Calculated properties

## amorphous P8Se92
r2SCAN+rVV10 results
remark: a learned potential made the glass; this method failed its lab check; its conductivities tend to be low
thermal conductivity (Allen-Feldman, 600 K): 0.133 W m-1 K-1